Computed values

a-InGaZnO4 at a low density of 5.53 g/cm³, O vacancy (charge +1; the missing O was bonded to 2 In and 2 Ga; nearest metals Ga at 1.9 Å, In at 2.1 Å, Ga at 2.5 Å, In at 2.6 Å and Ga at 3.4 Å)
functional: r2SCAN
remark: not checked against measurements; a learned potential made the glass; this form is never the stable one in HSE06
square root of the second central moment of the full EPR spectrum due to In, Ga and H hyperfine interactions: 115.4 mT
RMS field spread σ_B of the whole In, Ga and H EPR hyperfine pattern about its center of gravity (largest single-nucleus contribution excluded): 61.7 mT
participation ratio P of the spin distribution (~170-atom cell, whole cell = 1): 0.051